1. InGaZnO4 (R3m) with Ti on 11.1% of the Zn sites (1.4×10²¹ cm⁻³), crystal with Ga and Zn in separate layers, periodic array of neutral dopants, at the undoped r2SCAN lattice, no spin-orbit coupling: TASK on r2SCAN geometries (remark: not checked against measurements) mean energy of the lowest majority-spin Ti d level in the conduction band (above the valence band edge) 3.83 eV, bottom of the lowest majority-spin Ti d level in the conduction band (above the valence band edge) 3.82 eV, top of the lowest majority-spin Ti d level in the conduction band (above the valence band edge) 3.85 eV, occupancy of the lowest majority-spin Ti d level in the conduction band 95 %, share on Ti of the lowest majority-spin Ti d level in the conduction band 85 %